Simulation summary

At the r2SCAN meta-GGA level, an O atom (bonded to 1 Ga and 2 Zn; 2.54 Å from the defect) at interstitial H (charge -1; as H on metal; nearest metals Zn at 1.6 Å, Zn at 1.7 Å, Zn at 2.8 Å, Zn at 3.1 Å and Zn at 3.2 Å) in amorphous GaZnO_x (Ga/Zn = 1/5) (remark: such values missed their lab check; a learned potential made the glass; usually not the lowest form at this charge; includes a lasting rearrangement of the glass; the sign means little, as η is near 1) shows an oxygen-17 quadrupolar coupling C_Q of -4.18 MHz and a quadrupolar asymmetry parameter ηQ of 0.97.

According to r2SCAN meta-GGA, an O atom (bonded to 1 In and 2 Ga; 3.32 Å from the defect) at interstitial H (charge -1; as a hydroxyl; nearest metals In at 2.4 Å, Ga at 2.4 Å, Ga at 2.5 Å, Ga at 2.8 Å and Ga at 3.1 Å) in amorphous InGaO_x (In/Ga = 1/1) (remark: such values missed their lab check; a learned potential made the glass; it may ionize in a larger cell; metals trap two of the electrons, and in HSE06 such forms are almost never as stable as charge +1) has an oxygen-17 quadrupolar coupling C_Q of 5.68 MHz and a quadrupolar asymmetry parameter ηQ of 0.69.

At the LAK on r2SCAN geometries level, an O atom (bonded to 1 In, 2 Ga and 1 Zn at 1.84 to 2.23 Å) in amorphous In-Ga-Zn oxide (In:Ga:Zn = 1:4:1) (defect-free, quenched sample 4) (remark: such values missed their lab check; a learned potential made the glass) shows an oxygen-17 quadrupolar coupling C_Q of 2.34 MHz.

According to r2SCAN with semicore states, an O atom (bonded to 1 In and 3 Zn at 1.96 to 2.12 Å) in amorphous In-Zn oxide (In:Zn = 1:5) (defect-free, quenched sample 5) (remark: such values missed their lab check; a learned potential made the glass) has an oxygen-17 quadrupolar coupling C_Q of 1.97 MHz.

At the HSE06 on r2SCAN geometries level, an O atom (bonded to 1 In and 2 Ga; 3.96 Å from the defect) at an O vacancy holding two H (charge +2; as one H on metal and a hydroxyl; the missing O was bonded to 1 In and 2 Ga; nearest metals Ga at 1.8 Å, Ga at 1.9 Å, In at 2.3 Å, Ga at 3.1 Å and Ga at 3.3 Å) in amorphous In-Ga oxide (In:Ga = 1:5) (remark: such values missed their lab check; a learned potential made the glass) shows an oxygen-17 quadrupolar coupling C_Q of 4.59 MHz.

According to r2SCAN with semicore states, an O atom (bonded to 2 In and 2 Ga at 1.89 to 2.56 Å) in amorphous InGaO_x (In/Ga = 2/1) (sample 7, generated by quenching, no defect introduced) (remark: such values missed their lab check; a learned potential made the glass) has an oxygen-17 quadrupolar coupling C_Q of -1.19 MHz.

According to LAK on r2SCAN geometries, an O atom (bonded to 2 Ga at 1.83 to 1.89 Å) in Ga2O3 in the amorphous phase (sample 5, generated by quenching, no defect introduced) (remark: such values missed their lab check; a learned potential made the glass; the sign means little, as η is near 1) has an oxygen-17 quadrupolar coupling C_Q of -4.60 MHz.

According to r2SCAN meta-GGA, an O atom (bonded to 4 Zn; 2.58 Å from the defect) at interstitial H (charge +1; as a hydroxyl; nearest metals Zn at 2.2 Å, Ga at 2.3 Å, Zn at 2.4 Å, Zn at 2.6 Å and Ga at 2.6 Å) in amorphous GaZnO_x (Ga/Zn = 1/1) (remark: such values missed their lab check; a learned potential made the glass; the sign means little, as η is near 1) has an oxygen-17 quadrupolar coupling C_Q of 2.06 MHz and a quadrupolar asymmetry parameter ηQ of 0.97.